Formula  Space group  Functional  Result
LiAgNiF4  Imma  r2SCAN+U  minimum Li–F interatomic distance 1.97 angstrom; minimum Ni–F interatomic distance 2.00 angstrom; minimum Ag–F interatomic distance 2.23 angstrom
NaCu(CO<sub>3</sub>)<sub>2</sub>  No. 148  r2SCAN  minimum C–O interatomic distance 1.28 angstrom; minimum Cu–O interatomic distance 1.99 angstrom; minimum Na–O interatomic distance 2.36 angstrom
C<sub>13</sub>H<sub>12</sub>N<sub>2</sub>O<sub>2</sub>  No. 4  r2SCAN+rVV10  E<sub>form</sub> -0.06 eV atom⁻¹
Cs<sub>2</sub>Ag<sub>2</sub>MgBr<sub>6</sub>  No. 166  r2SCAN+rVV10 shifted to the HSE06 gap  absorption threshold for vertical transitions at α = 1 μm⁻¹ 3.25 eV; calculated E<sub>onset</sub> − E<sub>g</sub> 0.07 eV; absorption threshold for vertical transitions at α = 10 μm⁻¹ 4.64 eV; direct-transition absorption coefficient α(589 nm) 0.00 per μm; ideal solar conversion efficiency of a 0.5 micron thick PV cell without phonon-assisted absorption 2.5 %
CsRbCdI<sub>4</sub>  No. 11  r2SCAN+rVV10  minimum Cd–I interatomic distance 2.77 angstrom; minimum Rb–I interatomic distance 3.69 angstrom; minimum Cs–I interatomic distance 3.79 angstrom
LuNi<sub>4</sub>P<sub>2</sub>  No. 136  r2SCAN  unscreened Drude plasma frequency ħω_p 2.89 eV; lowest principal unscreened plasma frequency 2.66 eV; Q<sub>LSP</sub> (−ε′/ε″) at 633 nm 0.27; opaque-surface solar absorptance α<sub>sol</sub> 42 %; daylight transmission at 10 nm thickness 36 %; mean imaginary part of the interband dielectric function from 800 to 2500 nm 42
Y2ScIr2  C2/m  r2SCAN  d<sub>NN</sub>(Ir–Ir) 2.62 angstrom; minimum Sc–Ir interatomic distance 2.64 angstrom; minimum Y–Ir interatomic distance 2.90 angstrom
Cs-I  -  r2SCAN  mean atoms-in-molecules (AIM) charge on Cs 0.03 e
Mn<sub>3</sub>O<sub>4</sub>F<sub>2</sub>  No. 12  r2SCAN+U  m<sub>h</sub>* along a 1.9 m_e; effective mass of holes in the b direction 4.4 m_e; c-axis hole effective mass 13 m_e
Mg(XeF<sub>2</sub>)<sub>2</sub>(AsF<sub>6</sub>)<sub>2</sub>  No. 55  r2SCAN+rVV10  mean atomic volume 15.8 Å3/atom
TaV<sub>5</sub>Rh<sub>2</sub>  No. 115  r2SCAN  density of states at the Fermi level with spin-orbit coupling 0.53 per eV per atom; spin-orbit-corrected cohesive energy E<sub>coh</sub> 5.49 eV atom⁻¹
AgAu<sub>3</sub>Ga  No. 11  r2SCAN  ρλ product along the least favorable axis 13.1 ×10⁻¹⁶ Ω m²
MgHg3Te4  Pmn21  r2SCAN+rVV10  average Bader volume of Mg 7.7 Å^3; average Bader volume of Hg 29.6 Å^3; average Bader volume of Te 44.5 Å^3
Y<sub>5</sub>In<sub>2</sub>O<sub>2</sub>  No. 74  r2SCAN  oxygen 2p occupation number per atom 4.9; centre of gravity of the occupied O 2p states with respect to the Fermi energy -6.18 eV
La<sub>2</sub>Ag<sub>6</sub>Al<sub>3</sub>  No. 189  r2SCAN  plasma energy ħω_p 3.42 eV; Fermi velocity v<sub>F</sub> (rms) 4.85 ×10⁵ m/s; ρ<sub>0λ</sub> product 21.2 ×10⁻¹⁶ Ω m²; lowest plasma frequency ω<sub>p</sub> 3.04 eV; highest plasma frequency ω<sub>p</sub> in any direction 4.07 eV; product of resistivity and electron mean free path along the most favourable axis 15.2 ×10⁻¹⁶ Ω m²
RbGaAl<sub>2</sub>Br<sub>8</sub>  No. 148  r2SCAN+rVV10  minimum Al–Br interatomic distance 2.30 angstrom; minimum Ga–Br interatomic distance 3.12 angstrom; minimum Rb–Br interatomic distance 3.70 angstrom